DFT results

MoS2, two-dimensional crystal by GFN1-xTB (tight binding) -> calculated widest gap near the Fermi level 1.241 eV, calculated gap between filled and empty levels 1.241 eV
Sc3CuS3Te2 (P-62m, no. 189) by MACE-MPA-0 (machine-learned potential) -> bulk modulus 39 GPa